Formula, Symmetry, System, Theory, Result
orthorhombic Al3 As1 P2, Imm2, -, LDA, B0 84 GPa
monoclinic Ag1 Cu2 Sn1, Pm, +3.6% uniaxial deformation along [001], r2SCAN, distance from Cu to its farthest first-shell neighbor 3.403 Å; average lateral strain -1.191 %